Calculated properties

amorphous Al2O3, reaction Al-O + HF → Al-F + H-O of one molecule with one Al-O bond, at one 1.79 Å bond picked as typical, with the attacked Al bonded to 4 O, and the leaving O to 3 Al at angles of 125° and 134° to the bond / PBE0-D3(BJ) on r2SCAN+rVV10 geometries (remark: a learned potential made the glass) / calculated HOMO–LUMO gap at Γ of the initial molecule-free cell 6.29 eV
a-SiO2 with OH:Si = 1:6 (Si36O75H6 cell), reaction Si-O + HCl → Si-Cl + H-O of one molecule with one Si-O bond, for one 1.61 Å Si–O bond chosen for its low-energy transition state, attacked Si coordinated by 4 O, leaving O by 2 Si, Si–O–Si angle 140° / PBE0-D3(BJ) on r2SCAN+rVV10 geometries (remark: the glass is a bond-switching model) / calculated HOMO–LUMO gap at Γ of the initial molecule-free cell 8.32 eV / calculated reactant-state energy gap of the cell at the Gamma point (molecule alongside) 8.16 eV / calculated band gap Eg of the simulation cell (Γ point, product) 8.02 eV
Si3N4 (amorphous), reaction Si-N + HCl → Si-Cl + H-N of one molecule with one Si-N bond, one site selected for a low-lying product, d(Si–N) = 1.66 Å, ∠Si–N–Si = 113° and 121° involving this bond, attacked Si with 4 N neighbors, leaving N with 3 Si / PBE0-D3(BJ) on r2SCAN+rVV10 geometries (remark: a learned potential made the glass; the molecule splits at another bond first; the attacked bond doesn't fully break) / calculated band gap Eg of the simulation cell (Γ point, product) 5.30 eV
amorphous silicon oxycarbide with 9% C and no H (modelled as Si42C10O64), reaction Si-C + H2O → Si-OH + H-C of one molecule with one Si-C bond, at one 2.05 Å bond picked for a low transition state, with the attacked Si bonded to 2 O and 2 C, and the leaving C to 4 Si at angles of 100°, 101° and 113° to the bond / PBE0-D3(BJ) on r2SCAN+rVV10 geometries (remark: the glass is a bond-switching model) / calculated HOMO–LUMO gap at Γ of the initial molecule-free cell 6.71 eV / calculated reactant-state energy gap of the cell at the Gamma point (molecule alongside) 6.71 eV / calculated Γ-point band gap of the cell at the transition state 5.47 eV / calculated band gap Eg of the simulation cell (Γ point, product) 6.79 eV
a-SiC:H (42 at.% H, Si40C44H60), reaction Si-CH3 + H2 → Si-H + CH4 of one molecule with one Si-CH3 bond, at one 1.89 Å bond picked for a low transition state, with the attacked Si bonded to 3 C and 1 Si, and the leaving C to 3 H and 1 Si at angles of 107°, 107° and 119° to the bond / PBE0-D3(BJ) on r2SCAN+rVV10 geometries (remark: the glass is a bond-switching model) / calculated HOMO–LUMO gap at Γ of the initial molecule-free cell 4.67 eV / calculated reactant-state energy gap of the cell at the Gamma point (molecule alongside) 4.66 eV / calculated Γ-point band gap of the cell at the transition state 4.14 eV / calculated band gap Eg of the simulation cell (Γ point, product) 4.65 eV
amorphous Si44O66 cell representing SiOₓ at x = 1.5, reaction Si-Si + NH3 → Si-NH2 + H-Si of one molecule with one Si-Si bond, at one 2.34 Å bond picked as typical, with the attacked Si bonded to 2 O and 2 Si, and the leaving Si to 4 Si at angles of 96°, 97° and 104° to the bond / r2SCAN+rVV10 (remark: the glass is a bond-switching model) / calculated HOMO–LUMO gap at Γ of the initial molecule-free cell 3.39 eV / calculated reactant-state energy gap of the cell at the Gamma point (molecule alongside) 3.10 eV / calculated band gap Eg of the simulation cell (Γ point, product) 3.50 eV
As2Se3 (amorphous), reaction As-As + H2O → As-OH + H-As of one molecule with one As-As bond, at one 2.57 Å bond picked for a low transition state and for a low product, with the attacked As bonded to 2 Se and 1 As, and the leaving As to 2 Se and 1 As at angles of 97° and 98° to the bond / r2SCAN+rVV10 (remark: a learned potential made the glass) / calculated HOMO–LUMO gap at Γ of the initial molecule-free cell 1.42 eV / calculated reactant-state energy gap of the cell at the Gamma point (molecule alongside) 1.37 eV / calculated band gap Eg of the simulation cell (Γ point, product) 1.44 eV
hydrogenated amorphous silicon carbonitride (a-SiCN:H, 39 at.% H, Si36N22C28H54 cell), reaction Si-N + H2 → Si-H + H-N of one molecule with one Si-N bond, one representative bond, d(Si–N) = 1.73 Å, attacked Si bound to 2 N + 2 C, leaving N to 1 H + 2 Si, angles to the bond at N = 121°, 123° / PBE0-D3(BJ) on r2SCAN+rVV10 geometries (remark: the glass is a bond-switching model) / calculated HOMO–LUMO gap at Γ of the initial molecule-free cell 5.67 eV / calculated reactant-state energy gap of the cell at the Gamma point (molecule alongside) 5.67 eV / calculated Γ-point band gap of the cell at the transition state 5.64 eV / calculated band gap Eg of the simulation cell (Γ point, product) 5.69 eV
Si28B24N54C8H10 model of amorphous SiBCN with 8 at.% hydrogen, reaction B-N + H2 → B-H + H-N of one molecule with one B-N bond, at one 1.46 Å bond selected for its low-energy transition state, attacked B coordinated to 1 N and 2 C, leaving N to 1 B and 2 Si at 98° and 130° to that bond / PBE0-D3(BJ) on r2SCAN+rVV10 geometries (remark: the glass is a bond-switching model; this glass's gap and easiest reactions may be those of defects) / calculated HOMO–LUMO gap at Γ of the initial molecule-free cell 3.82 eV / calculated reactant-state energy gap of the cell at the Gamma point (molecule alongside) 3.82 eV
amorphous Si:H at 10 at.% H concentration (cell composition H12Si108), reaction Si-Si + NH3 → Si-NH2 + H-Si of one molecule with one Si-Si bond, one site selected for a low TS, d(Si–Si) = 2.49 Å, neighbors: 4 Si (attacked atom), 4 Si (leaving atom), angles to the bond at the leaving atom = 82°, 111°, 132° / PBE0-D3(BJ) on r2SCAN+rVV10 geometries (remark: a learned potential made the glass; the highest of 2 saddles) / calculated Γ-point band gap of the cell at the transition state 2.27 eV
amorphous La2Si2O7, reaction La-O + H2O → La-OH + H-O of one molecule with one La-O bond, at one 2.75 Å bond picked for a low transition state, with the attacked La bonded to 8 O, and the leaving O to 1 Si and 2 La at angles of 92° and 98° to the bond / PBE0-D3(BJ) on r2SCAN+rVV10 geometries (remark: a learned potential made the glass; the attacked bond doesn't fully break; the product is barely a minimum) / calculated Γ-point band gap of the cell at the transition state 6.71 eV / calculated band gap Eg of the simulation cell (Γ point, product) 6.69 eV
MgSiO3 (amorphous), reaction Si-O + H2O → Si-OH + H-O of one molecule with one Si-O bond, representative scissile bond of 1.62 Å, attacked Si center 4-fold coordinated by O, departing O 2-fold by Si with a bond angle of 122° / r2SCAN+rVV10 (remark: a learned potential made the glass) / calculated HOMO–LUMO gap at Γ of the initial molecule-free cell 4.24 eV / calculated reactant-state energy gap of the cell at the Gamma point (molecule alongside) 4.24 eV
HfO2 (amorphous), reaction Hf-O + HCl → Hf-Cl + H-O of one molecule with one Hf-O bond, breaking one 2.21 Å bond, chosen for its low saddle-point energy, between an attacked Hf with 7 O ligands and a leaving O linking 3 Hf at 93° and 122° to the bond / PBE0-D3(BJ) on r2SCAN+rVV10 geometries (remark: a learned potential made the glass; the molecule falls apart with no barrier; the attacked bond doesn't fully break) / calculated band gap Eg of the simulation cell (Γ point, product) 5.91 eV
Ta2O5 (amorphous), reaction Ta-O + NH3 → Ta-NH2 + H-O of one molecule with one Ta-O bond, for one representative 2.13 Å Ta–O bond, attacked Ta coordinated by 6 O, leaving O by 3 Ta, at 98° and 147° to the breaking bond / r2SCAN+rVV10 (remark: a learned potential made the glass; the attacked bond doesn't fully break) / calculated Γ-point band gap of the cell at the transition state 3.01 eV / calculated band gap Eg of the simulation cell (Γ point, product) 3.76 eV
amorphous Hf2Si2O5N2, reaction Si-N + NH3 → Si-NH2 + H-N of one molecule with one Si-N bond, at one 1.72 Å bond picked as typical, with the attacked Si bonded to 2 O and 2 N, and the leaving N to 3 Si at angles of 109° and 128° to the bond / r2SCAN+rVV10 (remark: a learned potential made the glass; the attacked bond doesn't fully break) / calculated Γ-point band gap of the cell at the transition state 3.37 eV / calculated band gap Eg of the simulation cell (Γ point, product) 3.35 eV
hydrogenated amorphous silicon carbonitride (a-SiCN:H, 21 at.% H, Si46N32C26H28 cell), reaction Si-H + NH3 → Si-NH2 + H2 of one molecule with one Si-H bond, single typical site, bond length 1.47 Å, target Si coordination: 1 H, 2 N, 1 C, leaving H coordination: 1 Si / PBE0-D3(BJ) on r2SCAN+rVV10 geometries (remark: the glass is a bond-switching model; this glass's gap and easiest reactions may be those of defects) / calculated HOMO–LUMO gap at Γ of the initial molecule-free cell 4.65 eV / calculated reactant-state energy gap of the cell at the Gamma point (molecule alongside) 4.65 eV / calculated band gap Eg of the simulation cell (Γ point, product) 4.64 eV
Al2SiO5 (amorphous), reaction Al-O + HF → Al-F + H-O of one molecule with one Al-O bond, cleavage of one 1.72 Å bond chosen for a low-lying transition state, between an attacked Al bonded to 4 O and a leaving O bonded to 1 Si and 1 Al with a bond angle of 121° / PBE0-D3(BJ) on r2SCAN+rVV10 geometries (remark: a learned potential made the glass) / calculated HOMO–LUMO gap at Γ of the initial molecule-free cell 6.47 eV / calculated reactant-state energy gap of the cell at the Gamma point (molecule alongside) 6.52 eV
organosilicate glass (SiCOH) with CH2 as a quarter of its bridges (modelled as Si32C16O48H32), reaction Si-O + H2 → Si-H + H-O of one molecule with one Si-O bond, at one 1.63 Å bond picked as typical, with the attacked Si bonded to 4 O, and the leaving O to 2 Si at an angle of 128° to the bond / PBE0-D3(BJ) on r2SCAN+rVV10 geometries (remark: the glass is a bond-switching model) / calculated HOMO–LUMO gap at Γ of the initial molecule-free cell 7.17 eV / calculated reactant-state energy gap of the cell at the Gamma point (molecule alongside) 7.21 eV / calculated Γ-point band gap of the cell at the transition state 7.12 eV / calculated band gap Eg of the simulation cell (Γ point, product) 7.13 eV
PSG with a 1:8 P:Si atomic ratio (modeled as Si32P4O74), reaction Si-O + NH3 → Si-NH2 + H-O of one molecule with one Si-O bond, at one 1.63 Å bond picked for a low transition state and for a low product, with the attacked Si bonded to 4 O, and the leaving O to 1 P and 1 Si at an angle of 155° to the bond / PBE0-D3(BJ) on r2SCAN+rVV10 geometries (remark: the glass is a bond-switching model) / calculated HOMO–LUMO gap at Γ of the initial molecule-free cell 7.85 eV / calculated reactant-state energy gap of the cell at the Gamma point (molecule alongside) 7.75 eV / calculated band gap Eg of the simulation cell (Γ point, product) 6.25 eV
sp²-bonded a-BN, reaction B-N + HF → B-F + H-N of one molecule with one B-N bond, breaking one 1.48 Å bond, chosen for its low saddle-point energy, between an attacked B with 3 N ligands and a leaving N linking 3 B at 102° and 143° to the bond / PBE0-D3(BJ) on r2SCAN+rVV10 geometries (remark: the glass is a bond-switching model) / calculated HOMO–LUMO gap at Γ of the initial molecule-free cell 4.21 eV / calculated reactant-state energy gap of the cell at the Gamma point (molecule alongside) 4.11 eV / calculated band gap Eg of the simulation cell (Γ point, product) 4.29 eV
borophosphosilicate glass with a 3:2:14 molar ratio of boron to phosphorus to silicon (model composition Si28B6P4O75), reaction B-O + HF → B-F + H-O of one molecule with one B-O bond, one representative bond, r = 1.35 Å, attacked atom B (neighbors O ×3), leaving atom O (neighbors B ×1, Si ×1, bond angle 142°) / r2SCAN+rVV10 (remark: the glass is a bond-switching model) / calculated HOMO–LUMO gap at Γ of the initial molecule-free cell 5.78 eV / calculated reactant-state energy gap of the cell at the Gamma point (molecule alongside) 5.75 eV / calculated band gap Eg of the simulation cell (Γ point, product) 5.68 eV
amorphous SiOₓ with x = 1.75 (modelled as Si40O70), reaction Si-Si + HF → Si-F + H-Si of one molecule with one Si-Si bond, at one 2.37 Å bond picked for a low transition state, with the attacked Si bonded to 3 O and 1 Si, and the leaving Si to 3 O and 1 Si at angles of 107°, 110° and 112° to the bond / PBE0-D3(BJ) on r2SCAN+rVV10 geometries (remark: the glass is a bond-switching model) / calculated HOMO–LUMO gap at Γ of the initial molecule-free cell 6.54 eV / calculated reactant-state energy gap of the cell at the Gamma point (molecule alongside) 6.56 eV / calculated band gap Eg of the simulation cell (Γ point, product) 6.59 eV
Si4O5N2 (amorphous), reaction Si-N + NH3 → Si-NH2 + H-N of one molecule with one Si-N bond, at one 1.84 Å bond picked for a low transition state and for a low product, with the attacked Si bonded to 3 O and 1 N, and the leaving N to 3 Si at angles of 110° and 142° to the bond / PBE0-D3(BJ) on r2SCAN+rVV10 geometries (remark: a learned potential made the glass) / calculated HOMO–LUMO gap at Γ of the initial molecule-free cell 6.07 eV
amorphous InGaZnO4, reaction Ga-O + H2 → Ga-H + H-O of one molecule with one Ga-O bond, at one 1.86 Å bond picked as typical, with the attacked Ga bonded to 4 O, and the leaving O to 2 Ga, 1 Zn and 1 In at angles of 83°, 98° and 116° to the bond / PBE0-D3(BJ) on r2SCAN+rVV10 geometries (remark: a learned potential made the glass) / calculated HOMO–LUMO gap at Γ of the initial molecule-free cell 3.24 eV / calculated reactant-state energy gap of the cell at the Gamma point (molecule alongside) 3.33 eV